First-principles data

Si-I, Re_i center, charge 0, spin 1/2, about D2 symmetry, nucleus: Si with 4 Si at 2.35 to 2.39 Å and 1 Re at 2.72 Å, 2.72 Å from the atom with the most spin, mean of 2 alike, the lower in axial coupling's size of 2 such by DD-PBE0 on HSE06 geometries (remark: rough, as it's sensitive to the k-mesh; the isotropic part lacks core polarization) -> isotropic hyperfine interaction with the ²⁹Si nucleus 8.72 MHz, anisotropic HF interaction constant b for ²⁹Si (defined by A∥ = a + 2b) -0.36 MHz
zincblende SiC, Ag_Si center, 3C polytype, charge -1, spin 1, about C3v symmetry, nucleus: Si with 4 C at 1.84 to 1.90 Å, 1.84 Å from the atom with the most spin, mean of 6 alike by DD-PBE0 on HSE06 geometries (remark: the isotropic part lacks core polarization) -> isotropic hyperfine interaction with the ²⁹Si nucleus 6.94 MHz, anisotropic HF interaction constant b for ²⁹Si (defined by A∥ = a + 2b) -0.32 MHz